{"formula": "Ne–W pair (neutral atoms, isolated)", "case": "lowest electronic state found, relative to the separate atoms", "xc": "scalar-relativistic PBE0", "remark": "not checked against measurements; lacks spin-orbit coupling, which matters here", "interaction energy (0.8 Å apart) [eV]": 195.4, "interaction energy (0.9 Å apart) [eV]": 121.1, "interaction energy (1 Å apart) [eV]": 77.45, "interaction energy (1.1 Å apart) [eV]": 50.43, "interaction energy (1.2 Å apart) [eV]": 33.37, "interaction energy (1.3 Å apart) [eV]": 21.76}
{"formula": "P–Rb pair (neutral atoms, isolated)", "case": "lowest electronic state found, relative to the separate atoms", "xc": "scalar-relativistic LDA", "remark": "not checked against measurements", "interaction energy (1.8 Å apart) [eV]": 3.593, "interaction energy (2 Å apart) [eV]": 1.251, "interaction energy (2.2 Å apart) [eV]": 0.238, "interaction energy (2.4 Å apart) [eV]": -0.680, "interaction energy (2.6 Å apart) [eV]": -1.169}
{"formula": "Ar–Tl pair (neutral atoms, isolated)", "case": "lowest electronic state found, relative to the separate atoms", "xc": "scalar-relativistic Hartree-Fock", "remark": "not checked against measurements", "interaction energy (0.3 Å apart) [eV]": 8457.9, "interaction energy (0.35 Å apart) [eV]": 5712.0, "interaction energy (0.4 Å apart) [eV]": 3968.7, "interaction energy (0.45 Å apart) [eV]": 2823.3, "interaction energy (0.5 Å apart) [eV]": 2060.9, "interaction energy (0.6 Å apart) [eV]": 1176.5}
{"formula": "Y–Os pair (neutral atoms, isolated)", "case": "lowest electronic state found, relative to the separate atoms", "xc": "scalar-relativistic MP2", "remark": "not checked against measurements; lacks spin-orbit coupling, which matters here; far from CCSD(T), as second order isn't enough", "interaction energy (1.5 Å apart) [eV]": 12.92, "interaction energy (1.6 Å apart) [eV]": 4.732, "interaction energy (1.8 Å apart) [eV]": -2.859}
{"formula": "Pt–Pb pair (neutral atoms, isolated)", "case": "lowest electronic state found, relative to the separate atoms", "xc": "scalar-relativistic CCSD(T)", "remark": "not checked against measurements", "interaction energy (0.45 Å apart) [eV]": 8297.4, "interaction energy (0.9 Å apart) [eV]": 619.0, "interaction energy (1 Å apart) [eV]": 389.6, "interaction energy (1.1 Å apart) [eV]": 250.0}
{"formula": "Fe–Cu pair (neutral atoms, isolated)", "case": "lowest electronic state found, relative to the separate atoms", "xc": "scalar-relativistic CCSD(T)", "remark": "not checked against measurements", "interaction energy (1.3 Å apart) [eV]": 19.23, "interaction energy (1.4 Å apart) [eV]": 11.82, "interaction energy (1.5 Å apart) [eV]": 7.178, "interaction energy (1.6 Å apart) [eV]": 4.200, "interaction energy (1.8 Å apart) [eV]": 0.978, "interaction energy (2 Å apart) [eV]": -0.393}
{"formula": "Ba–Re pair (neutral atoms, isolated)", "case": "lowest electronic state found, relative to the separate atoms", "xc": "scalar-relativistic Hartree-Fock", "remark": "not checked against measurements", "interaction energy (0.4 Å apart) [eV]": 8791.2, "interaction energy (0.45 Å apart) [eV]": 6101.0, "interaction energy (0.5 Å apart) [eV]": 4389.6, "interaction energy (0.6 Å apart) [eV]": 2432.8, "interaction energy (0.7 Å apart) [eV]": 1406.7, "interaction energy (0.8 Å apart) [eV]": 841.1}
{"formula": "Be–Hg pair (neutral atoms, isolated)", "case": "lowest electronic state found, relative to the separate atoms", "xc": "scalar-relativistic CCSD(T)", "remark": "not checked against measurements", "interaction energy (1.8 Å apart) [eV]": 2.322, "interaction energy (2 Å apart) [eV]": 1.082, "interaction energy (2.2 Å apart) [eV]": 0.498, "interaction energy (2.4 Å apart) [eV]": 0.230, "interaction energy (2.6 Å apart) [eV]": 0.106}